Calculated properties

At the DFT (r2SCAN) level, SrNd3Al2O7N in Amm2 shows an enthalpy of formation of -3.2 eV/atom.

At the DFT (r2SCAN) level, As2 Os1 Se1 in Pnnm shows an enthalpy of formation of -0.1 eV/atom.

According to DFT (PBEsol), θ-copper dialuminide in I4/mcm has an enthalpy of formation of -0.2 eV/atom. Experiment gives CuAl2 (I4/mcm) a formation enthalpy of -0.141 eV/atom (298 K).

At the DFT (r2SCAN) level, C8 I1 Te7 Zr16 in P-6m2 shows an enthalpy of formation of -1.0 eV/atom.

According to r2SCAN+rVV10, ordered Cs2Mg1.5Cd1.5Te4 in I222 has an enthalpy of formation of -1.1 eV/atom.

According to r2SCAN+rVV10, As1 Cl6 Na1 Rb2 in Fm-3m has an enthalpy of formation of -1.7 eV/atom.

At the DFT (r2SCAN) level, YPaO4 in I41/amd shows an enthalpy of formation of -4.0 eV/atom.

At the r2SCAN+U level, Cu1 Mo7 O48 Ta16 in P1 shows an enthalpy of formation of -2.7 eV/atom.

At the DFT (r2SCAN) level, barium zinc oxide in P3_121 shows an enthalpy of formation of -2.3 eV/atom.

According to r2SCANh, Mg15 Ni1 P32 Sn16 in P-4 has an enthalpy of formation of -0.4 eV/atom.

At the r2SCAN+rVV10 level, Mg4 Rh7 Sb6 in Im-3m shows an enthalpy of formation of -0.6 eV/atom.

At the DFT (r2SCAN) level, Ag2 Cl2 Pt2 Sb4 Sr5 in R-3m shows an enthalpy of formation of -1.3 eV/atom.